Simulation summary

r²SCAN+rVV10 with HSE06 band edges predicts that Ir on the Bi site in α-Bi2Te3 (in the growth that favours it most, with chemical potentials relative to the elements of -0.38 eV for Ir and -0.19 eV for Bi) (remark: the defect may not keep this charge in a larger cell; not checked against measurements) has a formation energy in the +1 charge state with the Fermi level at the valence band maximum of 1.38 eV. G0W0@ωB97X-D3(BJ)//ωB97X-D3(BJ) gives gaseous SnH3(vinyl) (name: trihydrido(vinyl)tin) (remark: not checked against measurements) an EB of occupied level 8 (numbered from the HOMO, degenerate levels grouped) of 24.3 eV. r2SCAN predicts that an extra F atom in amorphous W2C (in one cell, at the highest saddle of the easiest endless path, with nearby atoms W 2.05, W 2.05, W 2.06 Å away) (remark: a learned potential made the glass; no mode is imaginary here, as the unstable one also moves the host) has a F vibrational frequency (frozen host, lowest of three modes) of 178 cm-1, a second-highest of the three vibrational frequencies of F in the frozen host of 444 cm-1 and a fluorine vibrational wavenumber in the fixed host (highest of three modes) of 620 cm-1. r²SCAN+rVV10//rev-vdW-DF2 predicts that the reaction HCHO* → HCO* + H* on Ru(0001) precovered with 1.3 PhEt per nm² (1.59 nm² cell, PhEt: ethylbenzene) (remark: the same calculation in rev-vdW-DF2 missed its lab check on clean surfaces' barriers; any barrier to entering the layer is left out) has an apparent activation energy relative to the gas-phase reactant of -1.55 eV. r²SCAN+rVV10 predicts that the reaction Si-O + H2 → Si-H + H-O of one molecule with one Si-O bond in amorphous MgSiO3 (at one 1.56 Å bond picked for a low transition state, with the attacked Si bonded to 4 O, and the leaving O to 1 Si and 1 Mg at an angle of 144° to the bond, in the product) (remark: a learned potential made the glass; the attacked bond doesn't fully break) has a separation between the Si under attack and the departing O of 1.72 Å, a Si–H attack distance (target atom to the attacking atom of the molecule) of 1.56 Å, an interatomic distance between the reacting molecule's attacking H and the migrating H of 1.98 Å and an internuclear distance r from the migrating H to the leaving-group O of 0.97 Å. PBEsol on HSE06 geometries gives a Ca dopant on a Ga site adjacent to a Be dopant on a Ga site (Ca_Ga–Be_Ga) in beta-Ga2O3 (C2/m) (charge -1, spin 1/2, on the Ga site with 4 O at a mean 1.84 Å and the Ga site with 6 O at a mean 2.00 Å, about C1 symmetry, nucleus: Ga with 6 O at 1.92 to 2.08 Å, 4.0 Å from the atom with the most spin) (remark: the isotropic part lacks core polarization) an isotropic hyperfine parameter a(⁶⁹Ga) of -17.2 MHz and an anisotropic part (A∥ − a_iso)/2 of the ⁶⁹Ga hyperfine interaction of 1.02 MHz. optB88-vdW//rev-vdW-DF2 gives a layer of adsorbed COD on the Rh(100) slab (1.16 nm² cell, cod: 1,5-cyclooctadiene) (remark: not checked against measurements) an E_ads per adsorbate at 0.9 nm⁻² (average, negative = bound) of -2.28 eV, an E_ads per adsorbate at 1.7 nm⁻² (average, negative = bound) of -2.27 eV and an E_ads per adsorbate at 3.4 nm⁻² (average, negative = bound) of -1.92 eV. r²SCAN+rVV10 on rescaled rev-vdW-DF2 geometries predicts that Nb_Cu in Cu(110) (site depth 2.5 Å) (remark: the same calculation in rev-vdW-DF2 missed its lab check on pure metals) has a substitution energy of Nb for Cu relative to bulk Nb and bulk Cu of 1.12 eV and a ΔE_seg (this site minus the equivalent site at 3.7 Å depth) of -0.19 eV.